formula; space group; case; theory; remark; result
HgZn2SSe2; I-4m2; (100) face, 8.0 Å thick layer; HSE06 hybrid DFT; -; calculated lowest direct band-gap energy E_dir 1.922 eV
YNiAl2; Cmmm; (100) face, 10.4 Å thick layer; TASK; -; electronic DOS in a window of about ±0.2 eV centered on the Fermi energy 0.684 states/eV per atom
TiRhPtZn; I-4m2; (100) face, 6.0 Å thick layer; r2SCAN+SOC; -; workfunction 4.5 eV
Tl2PdClBr3; Amm2; (010) face, 20.2 Å thick layer; r2SCAN meta-GGA; -; valence band maximum below the vacuum level 5.3 eV
HfVF6; Fm-3m; -; PBEsol+DMFT; -; "maximum long-time d-shell magnetic moment in the paramagnetic phase 2.955 μ_B; largest instantaneous d-shell moment m_inst 2.983 μ_B"
YSc3O6; Pmn21; -; LAK; doubtful: it includes the strain energy of another functional's geometry; E_form -3.7 eV per atom
SrVNiAs2; I-4m2; Ni-site Zn, sublattice concentration 1/5; PBEsol+DMFT; -; "maximum long-time d-shell magnetic moment in the paramagnetic phase 1.217 μ_B; largest instantaneous d-shell moment m_inst 2.234 μ_B"
TaNb2Al9; C2/m; (100) face, 8.6 Å thick layer; DFT-LDA; -; workfunction 4.1 eV
Ag3SiTe4; Pmn21; -; PET-OMAD-S (machine-learned potential); -; E_form 0.0 eV per atom
V7Ru; I4/mmm; -; HSE06 hybrid DFT; -; calculated band gap 0.0 eV
Pt5Ge2; C2/c; (110) face, 9.9 Å thick layer; HSE06 hybrid DFT; -; calculated band gap 0.0 eV
In5Ga3P4As4; R3m; neutral P vacancy (site 1 of 4), 48 atoms/cell; r2SCAN meta-GGA; doubtful; calculated largest energy gap near the Fermi level 0.209 eV